HgB₂C₈N₈ [P3̄m1, #164], external pressure of 1 GPa by r2SCAN+rVV10 (remark: doubtful) → directionally averaged hole effective mass (harmonic mean) 3.858 m_e